Calculated properties

## RbHS (rubidium hydrogen sulfide) (R3m, No. 160), (112̄0) surface, film 7.7 angstroms in thickness
HSE12s results
remark: doubtful: it includes the strain energy of another functional's geometry
surface formation energy: 0.19 J m⁻²